Calculated properties

Formula, Space group, System, Functional, Remark, Result
Br2 Na1 O4 Sb3, Amm2, -, r2SCAN, -, hole mass (harmonic mean over directions) 1.016 m_e
silver orthotellurate, R-3, -, EV93, -, hole mass (harmonic mean over directions) 1.480 m_e
Ag2 Al2 S3 Te1, C2, "+1.6% strain along the [001] axis, no transverse cell relaxation", r2SCAN, doubtful, hole mass (harmonic mean over directions) 1.276 m_e
C7H6N2, P21, at a pressure of 1 GPa, LDA, doubtful, hole mass (harmonic mean over directions) 5.438 m_e
Ca1 Cs2 S4 Zn2, C2/m, "+2% strain along the [010] axis, no transverse cell relaxation", PBEsol, -, "hole mass (harmonic mean over directions) 0.839 m_e; energy relative to the unstrained cell 2.127 meV/atom; uniaxial stress, positive in tension 1.303 GPa"
C7H6Cl4N2O2, Cc, at 8 GPa, r2SCAN+D3(BJ), doubtful: two programs disagree under rVV10, hole mass (harmonic mean over directions) 4.695 m_e
Cu4Si2TeSe5, Cm, -, HSE06, doubtful, hole mass (harmonic mean over directions) 0.290 m_e
LiNbO3-type magnesium titanate, -, +2.25% strain applied along the [1-100] axis, r2SCAN, -, "hole mass (harmonic mean over directions) 2.111 m_e; energy relative to the unstrained cell 3.938 meV/atom; uniaxial stress, positive in tension 5.411 GPa"
K2ScTlCl6, R3, R3 order with 80% unlike pairs, PBEsol, -, hole mass (harmonic mean over directions) 1.441 m_e; energy relative to the R3 order with 100% unlike pairs -1.385 meV/atom
CdI2-type tin diselenide, -, "+1.5% biaxial strain parallel to (10-10), zero out-of-plane strain", r2SCAN+rVV10, -, "hole mass (harmonic mean over directions) 1.127 m_e; energy relative to the unstrained cell 2.655 meV/atom; mean in-plane stress, positive in tension 1.125 GPa"
massicot (lead(II) oxide), -, at a pressure of 2 GPa, v2-sregTM, -, hole mass (harmonic mean over directions) 1.898 m_e
C2H4N2Te2, P21/c, -, LDA, doubtful, hole mass (harmonic mean over directions) 0.997 m_e